First-principles data

Compound; Case; Functional; Remark; Thermochemical threshold at 0 K [eV]
gas-phase dissociative electron attachment e⁻ + PPhCl2 → PPhCl⁻ + Cl; -; ωB97M-V//ωB97X-D3(BJ); not checked against measurements; 1.71
gas-phase reaction e + AuCl(PH3) → Au(PH3) + Cl⁺ + 2e; -; CCSD(T)//ωB97X-D3(BJ); not checked against measurements; 17.32
gas-phase ion-pair formation e⁻ + B(NMe2) → B⁺ + NMe2⁻ + e⁻; -; CCSD(T)//ωB97X-D3(BJ); not checked against measurements; 12.85
dissociative electron attachment to gas-phase ICl3 yielding Cl⁻ and ICl2; -; CCSD(T)//ωB97X-D3(BJ); not checked against measurements; -1.91
gas-phase ion-pair formation e⁻ + SiMe3(NEtMe) → SiMe2(NEtMe)⁺ + CH3⁻ + e⁻; -; r2SCAN-D4//ωB97X-D3(BJ); not checked against measurements; 9.11
gas-phase ion-pair formation e⁻ + ZnMe(NMe2) → Zn(NMe2)⁺ + CH3⁻ + e⁻; -; ωB97M-V//ωB97X-D3(BJ); not checked against measurements; 10.49
gas-phase electron-impact dissociative ionization e + Sn(SiH3)2 → Sn(SiH3)⁺ + SiH3 + 2e; -; B2GP-PLYP-D3(BJ)//ωB97X-D3(BJ); not checked against measurements; 9.33
gas-phase dissociative ionization e⁻ + PtMe2 → PtMe + CH3⁺ + 2 e⁻; -; ωB97M-V//ωB97X-D3(BJ); "not checked against measurements; includes a large, rough spin-orbit shift"; 12.27
the gas-phase ion-pair formation e⁻ + HCOCl → ClCO⁺ + H⁻ + e⁻; -; B2GP-PLYP-D3(BJ)//ωB97X-D3(BJ); not checked against measurements; 11.57
gas-phase dissociative electron attachment e⁻ + InHEt2 → InEt2⁻ + H; -; ωB97M-V//ωB97X-D3(BJ); not checked against measurements; 1.75
reaction Mo(O)H(g) + e⁻ → MoO⁺(g) + H⁻(g) + e⁻; -; B2GP-PLYP-D3(BJ)//ωB97X-D3(BJ); "not checked against measurements; a ground state's spin is unsure"; 9.81
gas-phase dissociative electron attachment e⁻ + Se(iPr)Cl → Se(iPr) + Cl⁻; -; r2SCAN-D4//ωB97X-D3(BJ); not checked against measurements; -0.84
gas-phase dissociative electron attachment e⁻ + Se(OEt) → Se + OEt⁻; -; r2SCAN-D4//ωB97X-D3(BJ); not checked against measurements; 0.83
gas-phase ion-pair formation e⁻ + GaH2(NEt2) → GaH2⁻ + NEt2⁺ (rearranged) + e⁻; -; ωB97M-V//ωB97X-D3(BJ); not checked against measurements; 7.26
dissociative electron attachment to gas-phase NBr2 yielding Br⁻ and NBr; -; ωB97M-V//ωB97X-D3(BJ); not checked against measurements; -1.74
the gas-phase dissociative ionization e⁻ + AlH2(iPr) → AlH(iPr)⁺ + H + 2 e⁻; -; r2SCAN-D4//ωB97X-D3(BJ); not checked against measurements; 9.98
gas-phase dissociative electron attachment e⁻ + SnH3(OMe) → SnH2(OMe)⁻ + H; -; CCSD(T)//ωB97X-D3(BJ); not checked against measurements; 0.94
the gas-phase dissociative ionization e⁻ + Ti(SiH3)4 → Ti(SiH3)3 + SiH3⁺ + 2 e⁻; -; PBE0-D3(BJ)//ωB97X-D3(BJ); not checked against measurements; 9.87
gas-phase ion-pair formation e⁻ + Sn(tBu)(NMe2) → Sn(NMe2)⁻ + tBu⁺ + e⁻; -; B2GP-PLYP-D3(BJ)//ωB97X-D3(BJ); not checked against measurements; 8.06
gas-phase dissociative electron attachment e⁻ + SiMe3(NEt2) → SiMe3⁻ + NEt2; -; PBE0-D3(BJ)//ωB97X-D3(BJ); not checked against measurements; 3.08
gas-phase reaction e + SiHCl2Br → SiCl2Br + H⁺ + 2e; -; r2SCAN-D4//ωB97X-D3(BJ); not checked against measurements; 17.23
the gas-phase dissociative ionization e⁻ + AlMe3(py) → AlMe2(py) + CH3⁺ + 2 e⁻; py: pyridine; r2SCAN-D4//ωB97X-D3(BJ); not checked against measurements; 12.97
AsH(OH)⁺ formation from gas-phase AsH2(OH) (e⁻ + AsH2(OH) → AsH(OH)⁺ + H + 2e⁻); -; B2GP-PLYP-D3(BJ)//ωB97X-D3(BJ); not checked against measurements; 11.11
the gas-phase dissociative ionization e⁻ + BCl(AsH3) → B(AsH3) + Cl⁺ + 2 e⁻; -; B2GP-PLYP-D3(BJ)//ωB97X-D3(BJ); "not checked against measurements; the neutral has a lower form"; 17.85
CFClBr⁺ formation from gas-phase CFCl2Br (e⁻ + CFCl2Br → CFClBr⁺ + Cl + 2e⁻); -; PBE0-D3(BJ)//ωB97X-D3(BJ); -; 11.21
gas-phase dissociative electron attachment e⁻ + Mo(NtBu)Br → MoBr⁻ + NtBu; -; ωB97M-V//ωB97X-D3(BJ); not checked against measurements; 3.20
gas-phase ion-pair formation e⁻ + TaCl4(OEt) → TaCl4⁻ + OEt⁺ (rearranged) + e⁻; -; r2SCAN-D4//ωB97X-D3(BJ); "not checked against measurements; a ground state's spin is unsure"; 8.77
gas-phase dissociative electron capture by Li(allyl) producing allyl⁻ and a free Li atom; -; B2GP-PLYP-D3(BJ)//ωB97X-D3(BJ); not checked against measurements; 1.66
gas-phase dissociative electron attachment e⁻ + Ru(C2Me2)(CO)3 → Ru(CO)3⁻ + MeC≡CMe; C2Me2: 2-butyne; PBE0-D3(BJ)//ωB97X-D3(BJ); not checked against measurements; 0.19
gas-phase ion-pair dissociation e⁻ + NbH3 → NbH2⁺ (rearranged) + H⁻ + e⁻; -; B2GP-PLYP-D3(BJ)//ωB97X-D3(BJ); "not checked against measurements; a structure keeps a stray imaginary mode"; 9.19
gas-phase dissociative electron attachment e⁻ + InCl2(NHtBu) → InCl(NHtBu)⁻ + Cl; -; r2SCAN-D4//ωB97X-D3(BJ); not checked against measurements; 1.27
the gas-phase dissociative electron attachment e⁻ + OCH2CF3 → CF3CH2 + O⁻; parent molecule: 2,2,2-trifluoroethoxyl radical; B2GP-PLYP-D3(BJ)//ωB97X-D3(BJ); not checked against measurements; 2.38